HSEsol gives MgHgCd2S4 (I-42m) a formation energy of -0.8 eV per atom.
DFT (r2SCAN) gives La2Ti2SiO9 (C2/m) a formation energy of -3.5 eV per atom.
r2SCAN+rVV10 predicts that BiIn2Te3 (P-3m1) has a formation energy of -0.3 eV per atom.
DFT (r2SCAN) predicts that AlReO4 (P2/c) has a formation energy of -2.3 eV per atom.
optB86b-vdW gives Li6Nb5WOF35 (P1) a formation energy of -3.1 eV per atom.
DFT (r2SCAN) predicts that tetragonal strontium magnesium molybdenum oxide has a formation energy of -2.9 eV per atom.
r2SCAN+rVV10 predicts that B2 potassium iodide has a formation energy of -1.7 eV per atom. In experiments on KI (Fm-3m), the formation enthalpy is -327.65 kJ/mol (298 K).
DFT (r2SCAN) predicts that RbHf7Zr2N10 (R-3m) has a formation energy of -1.8 eV per atom.
DFT (r2SCAN) predicts that CaTbTl2 (P4/mmm) has a formation energy of -0.5 eV per atom.
optB86b-vdW predicts that Cu3Au2 (I4/mmm) has a formation energy of 0.0 eV per atom.
DFT (r2SCAN) predicts that Sr2Gd5As5O2 (I4/mmm) has a formation energy of -2.0 eV per atom.
DFT (r2SCAN) gives Li7NiSn3 (R3m) a formation energy of -0.4 eV per atom.
DFT (r2SCAN) predicts that Ag9Cu3V4O16 (P1) has a formation energy of -1.3 eV per atom.
DFT (r2SCAN) gives Na15CuSi16O16N16 (P1) a formation energy of -1.9 eV per atom.
optB86b-vdW gives SnGeSe2 (R3m) a formation energy of -0.3 eV per atom.
DFT (r2SCAN) gives Ti2Ru4AlSi (P4/mmm) a formation energy of -0.9 eV per atom.
DFT (r2SCAN) gives Co4Sc3Cr2V3O16 (P21) a formation energy of -2.5 eV per atom.
r2SCAN+U predicts that LiCa7Fe8Te8O48 (P1) has a formation energy of -1.7 eV per atom.
DFT (r2SCAN) gives Rh2InSb (Fm-3m) a formation energy of -0.3 eV per atom.
r2SCAN+U gives ZnFe2(SeO4)4 (P-1) a formation energy of -1.0 eV per atom.
r2SCAN+rVV10 gives MgHgSn2P4 (I-4) a formation energy of -0.2 eV per atom.
HSEsol predicts that Cs16Ag8In7BrCl48 (Imm2) has a formation energy of -1.5 eV per atom.
DFT (r2SCAN) gives LuZrF7 (P21) a formation energy of -4.2 eV per atom.
DFT (r2SCAN) predicts that NaSc3Ga4Hf2N10 (R3m) has a formation energy of -1.4 eV per atom.